First-principles data

ruthenium thermal ALD on Ru(0001), metal precursor Ru(C5H5)2, co-reactant (CH3)3CNH2, doses: 10 Pa for 2 s then 100 Pa for 10 s, with 5 s purges; a mean-field microkinetic model on optB88-vdW//rev-vdW-DF2 (worse than guessing on published processes) (remark: this model missed its lab check; the model has no sink for the precursor's carbon, so any that stays limits growth; no growth of Ru, with solid C favoured; that may be false, as this functional puts deposition too far uphill); net Ru deposition per ALD cycle at 100 °C: 0.00 atoms/nm²; net Ru deposition per ALD cycle at 200 °C: 0.00 atoms/nm²; net Ru deposition per ALD cycle at 300 °C: 0.00 atoms/nm²; net Ru deposition per ALD cycle at 400 °C: 0.00 atoms/nm²